Calculated properties

With DFT-r2SCAN, we obtain for interstitial Mg in HfNbO4 (I41md) (remark: with one Nb atom pushed out of its site) a voltage for one added Mg atom of 0.30 V and a volume that one added Mg atom takes up of 4.7 Å³.
Calculations on interstitial Mg in In2Al4O9 (P-3c1) with DFT-r2SCAN (remark: with one Al atom pushed out of its site) yield a voltage for one added Mg atom of -1.28 V and a volume that one added Mg atom takes up of 21.3 Å³.
With DFT-r2SCAN, we obtain for an interstitial magnesium atom in gadolinium aluminum garnet (Gd3Al5O12) a voltage for one added Mg atom of -2.51 V, a volume that one added Mg atom takes up of 15.9 Å³ and a change of the cell's net moment with one Mg atom added of 2 μB.
Calculations on an interstitial magnesium atom in HgCd4Te5 (R3m) with r2SCAN+rVV10 (remark: with one Hg atom pushed out of its site) yield a voltage for one added Mg atom of 0.19 V and a volume that one added Mg atom takes up of 22.3 Å³.